Al2C2Sr (space group P-3m1, No. 164) was studied in r²SCAN (remark: without LO-TO splitting), where its top optical phonon equals 579 cm⁻¹.
O8W2Zr (space group C2/m, No. 12) was studied in rVV10, where its lowest optical phonon at the zone centre (negative if imaginary) equals 27.66 cm⁻¹.
Within r²SCAN, BiGa2Sb5Sn2Zn2 (space group C2, No. 5) is found to have a mean distance from Sb to its 4 nearest neighbours of 2.710 Å and a mean distance from Bi to its 4 nearest neighbours of 2.839 Å.
Within GGA-PBEsol, ordered Mg0.5Zn0.5O (space group P3m1, No. 156) (biaxially strained by +1% in the (0001) plane) is found to have a volume of 12 Å³ per atom.
Within GGA-PBEsol, ScPtRhZn (space group I-4m2) (remark: without LO-TO splitting) is found to have a top optical phonon of 257 cm⁻¹.
Within MACE-MPA-0 (machine-learned potential), Ta3WCo2 (space group Fmm2) (-0.75% biaxial strain in the (001) plane) is found to have a volume of 15 Å³ per atom.
Within HSE, AuPdZr4 (space group P4/mmm, No. 123) (remark: without LO-TO splitting) is found to have a top optical phonon of 231 cm⁻¹.
Within DFT-LDA, IrLaNSi (space group P4/nmm, No. 129) is found to have an energy of formation of -1.4 eV per atom.
Within HSE, CdMgSe3Zn (space group P3m1, No. 156) is found to have a theoretical smallest direct gap of 2.040 eV.
Pb3ZnS4 (space group P4/mmm) was studied in HSE, where its elastic Debye temperature equals 218.8 K.
Within GGA-PBEsol, MgZr3 (space group P-6m2, No. 187) is found to have a density of states within about 0.2 eV of the Fermi level of 0.880 states/eV per atom, a mean Fermi velocity of 3.347 10⁵ m/s, a shear modulus (Hill average) of 24.19 GPa, a Young's modulus (Hill average) of 65.67 GPa, an elastic constant C11 of 108.1 GPa and an elastic constant C12 of 62.57 GPa.
Within MACE-MPA-0 (machine-learned potential), MgCdZn2O4 (space group R3m) is found to have an elastic constant C44 of 25.00 GPa, a Poisson's ratio (Hill average) of 0.370, a longitudinal speed of sound in a polycrystal of 5.412 km/s, a transverse speed of sound in a polycrystal of 2.457 km/s and an elastic Debye temperature of 347.3 K.